r²SCAN gives ordered Ba<sub>0.8</sub>Ca<sub>0.2</sub>O (space group #87) a K<sub>0</sub> of 78 GPa.